Computed values

| Compound | Symmetry | Functional | Bulk modulus B [GPa] |
|---|---|---|---|
| Mg₂Zn₄Se₃S₂Te | No. 1 | DFT-HSE06 | 58 |
| Ta₂TiB₆ | No. 191 | DFT-PBEsol | 303 |
| Al2SnSe | I-42d | DFT-PBEsol | 51 |
| Cu₂P | No. 225 | DFT-HSE06 | 118 |
| Sn₂Ge₅C | No. 35 | DFT-PBEsol | 71 |
| CsClF | No. 139 | SG4 | 17 |
| ZrHfNiSi₃ | No. 38 | DFT-PBEsol | 135 |
| BaHfBi₂ | No. 166 | DFT-HSE06 | 48 |
| Cd₂InPN₄ | No. 31 | MACE-MPA-0 (machine-learned potential) | 115 |
| ZrNbMoCu | No. 216 | MACE-MPA-0 (machine-learned potential) | 154 |
| InAl₃BiAs₃ | No. 6 | PET-MAD-S 1.6 (machine-learned potential) | 58 |
| H2InBr5 | P1 | HSE06+D3(BJ) | 7 |
| Si₃Ni₂ | No. 139 | DFT-PBEsol | 158 |
| Ti₂NbPt | No. 225 | SevenNet-0 (machine-learned potential) | 175 |
| ScPdAs | No. 62 | DFT-PBEsol | 137 |
| Cu₂HgSiSSe₃ | No. 8 | DFT-PBEsol | 72 |